DFT results

Q: What does PBEsol at r2SCAN's lattice give for a silicon dopant on an aluminum site neighboring a nitrogen vacancy in AlN (charge +1, Cs symmetry, atom: the defect's Si, with 3 N as neighbours)?
A: The Einstein wavenumber ν̃_E in the stiffest direction with the remaining atoms held fixed is 461 cm-1.

Q: What does HSE06 on r2SCAN geometries give for a Ga atom (bonded to 4 O at 1.81 to 1.91 Å) in amorphous In-Ga oxide (In:Ga = 1:2) (defect-free, quenched sample 7) (remark: such values missed their lab check; a learned potential made the glass)?
A: The ⁷¹Ga QCC (C_Q) is 27.0 MHz.

Q: What does r2SCAN give for a Ga atom (bonded to 4 O; 2.94 Å from the defect) at interstitial H (charge -1; as a hydroxyl; nearest metals Ga at 2.2 Å, Ga at 2.3 Å, Ga at 2.3 Å, Ga at 2.6 Å and Ga at 2.7 Å) in amorphous In-Ga oxide (In:Ga = 1:5) (remark: not checked against measurements; a learned potential made the glass; metals trap two of the electrons, and in HSE06 such forms are almost never as stable as charge +1; includes a lasting rearrangement of the glass; without the cell's charged background, about 0.2 eV higher per unit of positive charge; with the core hole its sign may differ)?
A: The initial-state Ga 1s core-level binding energy shift relative to the Ga average in the defect-free film is -0.07 eV and the defect-induced initial-state shift in the Ga 1s binding energy of the same atom is -0.13 eV.

Task: estimate the HSE06 on r2SCAN+rVV10 geometries result for t-Hf0.5Zr0.5O2:Lu (P42/nmc) with 6.25% Lu on the cation sublattice and 1.56% charge-compensating V_O on the O sublattice (+2% biaxial strain relative to the polar phase's (001) plane, lowest-energy orientation for this phase, one Hf15Zr15Lu2O63 SQS cell) (remark: not checked against measurements; the tetragonal cell is distorted, and is tetragonal only on average).
Answer: HOMO energy relative to the polar Pca2_1 film, anion-aligned -0.05 eV and anion-aligned conduction band edge, with the polar Pca21 film's conduction band edge as zero 0.60 eV

Q: What does r2SCAN+rVV10 give for a vacuum-separated ZrO2 (001) slab containing 6 cation planes and constructed from the tetragonal structure (space group P42/nmc) (indexed in a 3.6 × 3.6 × 5.2 Å basis, double-sided H2O adsorption, 4 per side per 26 Å² cell) (remark: this method missed its lab check; the bare film is only metastable; it may have no barrier to the lower form; only metastable)?
A: The ΔE per adsorbed H2O with respect to the clean film (negative when adsorption is favored) is -1.034 eV.

Q: What does HSE06 give for bismuth at a substitutional site in Si (charge 0, spin 1/2, about Td symmetry, nucleus: Si with 4 Si at 2.36 Å, 4.48 Å from the atom with the most spin, mean of 6 alike) (remark: the cell is far too small for this state; the isotropic part lacks core polarization)?
A: The isotropic part of the ²⁹Si hyperfine tensor is -24.8 MHz and the anisotropic part b of the silicon-29 hyperfine interaction (where A∥ = a + 2b) is 0.10 MHz.

Q: What does HSE06 give for a Si vacancy near the interface of Al2O3 on 4H-SiC(0001) (0.8 Å into the 4H-SiC from interface 1, the Si face, (0001), of 4H-SiC against Al2O3, at a site bonded to 3 C + 1 O) (remark: one site in one model; the defect moves or rebonds away from this site)?
A: The total spin moment in charge state -3 is 1 Bohr magnetons, the d_min(O-C) across the vacancy, q = -3 is 2.80 Å and the highest Hirshfeld atomic spin density, on O, q = -3 is 0.35 Bohr magnetons.

Task: estimate the ωB97X-D3(BJ) result for the gas-phase conversion of SiHF2N(CH3)2 to SiF3N(CH3)2 via protonolysis by HF with release of H2.
Answer: entropy change from separated reactants to the transition state on the singlet potential energy surface at 298 K and 1 bar -153.7 J/(mol K) and ZPVE term in the enthalpy barrier for the singlet channel with respect to infinitely separated reactants 1.3 kJ/mol

Q: What does r2SCAN give for a carbon dopant on a sulfur site neighboring a rhenium dopant on a molybdenum site in 2H-MoS2 (2H polytype, at the measured lattice, charge -1, atom: Mo with 1 C at 2.05 Å and 5 S at 2.41 to 2.42 Å, 2.1 Å from the defect)?
A: The ground-state partial charge on molybdenum from Bader analysis is 1.32 e and the defect-induced change in the Bader charge on molybdenum is 0.06 e.

Task: estimate the B3LYP-D4/C-PCM result for the fourth intermediate in the aqueous oxidation of the Cd-Se bond of Cd(OH)(H2O)2-SeH (a cluster model of CdSe) by Br2 (3 further explicit waters, etchant at 1 mol/L, multistep oxidation; at this point: with the bond whole and a new group other than water on the metal after the oxidant has split).
Answer: Cd–Se_LG distance (LG: leaving group) 2.979 Å, Cd–Br distance to the incoming group 2.652 Å and angle between the newly bound group and the leaving group at the reaction center 66 deg

Task: estimate the DD-PBE0 + transition-state theory with r2SCAN prefactors result for H interstitial in amorphous Ga-Zn-O (Ga:Zn = 1:1) (simulation cell of 162 atoms, sample ID 1) (remark: a learned potential made the glass; the activation energy is too high, to judge by measurements).
Answer: log10 of the diffusion prefactor in cm²/s (charge +1, 100 to 400 °C) -0.5

Q: What does LC-ωPBE-D3(BJ)/SMD//B3LYP-D4 give for Si-Si bond cleavage in SiF3-SiH(SiH3)2 (a cluster model of silicon) by OH⁻ in aqueous solution (with 3 extra explicit water molecules and 1 M etchant, via an associative route other than the lowest route identified) (remark: this method missed its lab check; rough, as a constrained structure stands in for a saddle)?
A: The Gibbs free energy barrier at 25 °C (largest rise from the reactants or any preceding minimum) is 70.9 kJ/mol.